- clausthalite (lead(II) selenide), Cu_i: HSE nearest-neighbour Cu–Se distance, charge state +1 2.52 angstrom